Compound & System & Method & Remark & Result \\
\hline
gas-phase formation of ReClF5 and TiCl3F from ReF6 and TiCl4 via ligand exchange & - & ωB97X-D3(BJ) & - & transition-state entropy at 298 K and 1 bar (relative to the separated reactants, doublet path, step 1 of 2) -160.8 J/(mol K); zero-point contribution to the transition-state enthalpy (relative to the separated reactants, doublet path, step 1 of 2) 5.7 kJ/mol \\
gas-phase metathesis reaction Co(C5H7O2)2 + SiCl4 ⟶ Co(C5H7O2)Cl + SiCl3OC(CH3)(CHC(CH3)(O)) & acac: acetylacetonate & ωB97X-D3(BJ) & - & transition-state entropy at 298 K and 1 bar (relative to the separated reactants, quartet path, step 1 of 2) -171.1 J/(mol K); zero-point contribution to the transition-state enthalpy (relative to the separated reactants, quartet path, step 1 of 2) 2.2 kJ/mol \\
gas-phase addition Ta((CH3)3CN)(N(CH3)2)3 + SiH2Cl2 → Ta(SiH2ClNC(CH3)3)(N(CH3)2)3Cl & - & ωB97X-D3(BJ) & - & transition-state entropy at 298 K and 1 bar (relative to the separated reactants, singlet path, step 1 of 2) -191.6 J/(mol K); zero-point contribution to the transition-state enthalpy (relative to the separated reactants, singlet path, step 1 of 2) 5.6 kJ/mol \\
gas-phase ligand exchange Rh(hfac)(CO)2 + Si2H6 → RhH(CO)2 + CF3C(O)CHC(CF3)OSiH2SiH3 & hfac: hexafluoroacetylacetonate & ωB97X-D3(BJ) & - & transition-state entropy at 298 K and 1 bar (relative to the separated reactants, singlet path, step 1 of 2) -156.6 J/(mol K); zero-point contribution to the transition-state enthalpy (relative to the separated reactants, singlet path, step 1 of 2) 1.5 kJ/mol \\
gas-phase formation of WH2F4 and AlH2F from WHF5 and AlH3 via ligand exchange & - & ωB97X-D3(BJ) & - & transition-state entropy at 298 K and 1 bar (relative to the separated reactants, singlet path, step 2 of 2) -173.8 J/(mol K); zero-point contribution to the transition-state enthalpy (relative to the separated reactants, singlet path, step 2 of 2) 17.0 kJ/mol \\
gas-phase ligand exchange MoCp2Cl2 + AlCl3 → MoCpCl3 + AlCpCl2 & - & ωB97X-D3(BJ) & spin-contaminated & transition-state entropy at 298 K and 1 bar (relative to the separated reactants, singlet path, step 1 of 2) -197.6 J/(mol K); zero-point contribution to the transition-state enthalpy (relative to the separated reactants, singlet path, step 1 of 2) -1.1 kJ/mol \\
gas-phase formation of ReClF5 and BCl2F from ReF6 and BCl3 via ligand exchange & - & ωB97X-D3(BJ) & - & transition-state entropy at 298 K and 1 bar (relative to the separated reactants, doublet path, step 1 of 2) -167.0 J/(mol K); zero-point contribution to the transition-state enthalpy (relative to the separated reactants, doublet path, step 1 of 2) 6.0 kJ/mol \\
gas-phase ligand exchange Ru(Me-amd)2(CO)2 + BCl3 → Ru(Me-amd)Cl(CO)2 + BCl2N(C(CH3)(NCH3))(CH3) & Me-amd: N,N'-dimethylacetamidinate & ωB97X-D3(BJ) & - & transition-state entropy at 298 K and 1 bar (relative to the separated reactants, singlet path, step 1 of 2) -218.9 J/(mol K); zero-point contribution to the transition-state enthalpy (relative to the separated reactants, singlet path, step 1 of 2) 10.0 kJ/mol \\
gas-phase ligand exchange Co(Me-amd)2 + Al(CH3)3 → Co(Me-amd)(CH3) + Al(Me-amd)(CH3)2 & Me-amd: N,N'-dimethylacetamidinate & ωB97X-D3(BJ) & - & transition-state entropy at 298 K and 1 bar (relative to the separated reactants, quartet path, step 2 of 2) -200.1 J/(mol K); zero-point contribution to the transition-state enthalpy (relative to the separated reactants, quartet path, step 2 of 2) 8.2 kJ/mol \\
gas-phase formation of WO2BrCl and BBr2Cl from WO2Cl2 and BBr3 via ligand exchange & - & ωB97X-D3(BJ) & - & transition-state entropy at 298 K and 1 bar (relative to the separated reactants, singlet path, step 1 of 2) -174.4 J/(mol K); zero-point contribution to the transition-state enthalpy (relative to the separated reactants, singlet path, step 1 of 2) 0.9 kJ/mol \\
SiBr(NH2)3 + NH3 → Si(NH2)4 + HBr (gas-phase protonolysis) & - & ωB97X-D3(BJ) & - & transition-state entropy at 298 K and 1 bar (relative to the separated reactants, singlet path, step 1 of 2) -159.1 J/(mol K); zero-point contribution to the transition-state enthalpy (relative to the separated reactants, singlet path, step 1 of 2) 15.2 kJ/mol \\